Calculations on Cs3TlPu2Cl9 (No. 12) with r²SCAN+U yield an enthalpy of formation of -2.20 eV atom⁻¹.

With r²SCAN+rVV10, we obtain for Rb2U2ZrSe6 (No. 12) an enthalpy of formation of -1.61 eV atom⁻¹.

Calculations on CaCu5Ga7 (Imm2) with DFT (r2SCAN) yield an enthalpy of formation of -0.22 eV atom⁻¹.

Calculations on La10As3Se7 (C2/m) with r²SCAN+rVV10 yield an enthalpy of formation of -2.18 eV atom⁻¹.

With r²SCAN+U, we obtain for MnFe3(PO4)4 (No. 7) an enthalpy of formation of -2.23 eV atom⁻¹.

With DFT (r2SCAN), we obtain for SrCaSn (No. 194) an enthalpy of formation of -0.74 eV atom⁻¹.

With DFT (r2SCAN), we obtain for Hf2VIr3 (No. 166) an enthalpy of formation of -0.87 eV atom⁻¹.

Calculations on La6PtN4 (No. 63) with DFT (r2SCAN) yield an enthalpy of formation of -1.34 eV atom⁻¹.

Calculations on ordered Mg0.5Zn0.5Ni2 (No. 216) with DFT (r2SCAN) yield an enthalpy of formation of -0.09 eV atom⁻¹.

With r²SCAN+U, we obtain for CuAs2O6 (P42/mnm) an enthalpy of formation of -1.17 eV atom⁻¹.

With DFT (r2SCAN), we obtain for La4Mg3Ga (P4/mmm) an enthalpy of formation of -0.24 eV atom⁻¹.

With r²SCAN+rVV10, we obtain for Pm2GeI2 (P-3m1) an enthalpy of formation of -1.45 eV atom⁻¹.

With DFT (r2SCAN), we obtain for Ti4Fe3Ir (No. 123) an enthalpy of formation of -0.43 eV atom⁻¹.

With DFT (r2SCAN), we obtain for Co4Ga3Ge (P4/mmm) an enthalpy of formation of -0.12 eV atom⁻¹.

Calculations on La6PdAu2 (No. 14) with DFT (r2SCAN) yield an enthalpy of formation of -0.55 eV atom⁻¹.

With DFT (r2SCAN), we obtain for Sc2CoCu (No. 225) an enthalpy of formation of -0.25 eV atom⁻¹.